Compound  Space group  System  experiment  Theory  Remark  Result
spinel LiZnNbO4  -  +0.8% [001] uniaxial strain  -  DFT-PBEsol  -  conduction-band effective mass 0.87 mₑ
Li2CdZnF6  R3  -1.5% biaxial strain parallel to (11-20)  -  DFT-PBEsol  -  strain energy per atom 1.635 meV per atom; mean in-plane normal stress in the tension-positive convention -1.528 GPa
wurtzite AlN  P63mc  +0.75% biaxial strain in the (0001) plane  unstrained AlN (P63mc): electronic permittivity = 4.6  DFT-PBEsol  -  frequency of the lowest Γ-point optical mode (negative values denote imaginary frequencies) 237.4 1/cm; average electronic part of the relative permittivity 4.600
Sn2CGe  P-4m2  -  -  DFT-PBEsol  -  D_calc 6.179 g/cm3; average distance from each atom to its closest neighbor 2.351 Å; lattice parameter a 3.909 Å; c-axis length 5.663 Å; average Sn-site bond length (2 nearest neighbors) 2.280 Å
CrTiCN  R3m  lattice parameters set to VTiCN values  -  DFT-PBEsol  -  mean Fermi velocity ⟨v_F⟩ 2.409 10⁵ m/s; spin polarisation in the vicinity of the Fermi level 47.30 %; max. atomic spin moment m_s 1.562 μB
Hf3Si3N8  P-6  -  -  DFT (r2SCAN)  doubtful: it includes the strain energy of another functional's geometry  ΔH_f -1.32 eV per atom
CaH2O2  P-3m1  +1.5% biaxial strain parallel to (0001)  -  PBE+D3(BJ)  -  conduction-band effective mass 0.48 mₑ
Cu2CdSnO4  P-3m1  -  -  MACE-MPA-0 (machine-learned potential)  -  cell volume per atom 15.0 A^3/atom